Se3SnZn (space group R-3)
functional: DFT-LDA
remark: doubtful: the gap is so narrow that the bands may be inverted
direction-averaged hole mass mh (harmonic mean): 0.356 m₀

Ba2O9V3 (space group P2_1), +1% (001) biaxial strain
functional: r²SCAN
maximum first-shell bond length around barium: 3.199 angstrom
out-of-plane strain ε⊥ for the (001) orientation: -0.498 %

AcRhH6 (space group R-3m)
functional: sX-LDA
computed electronic band gap: 2.7 eV

BaPdZn2Ge (space group Imm2), at 2 GPa
functional: BEEF-vdW
DOS near EF (about ±0.2 eV): 0.387 states/eV per atom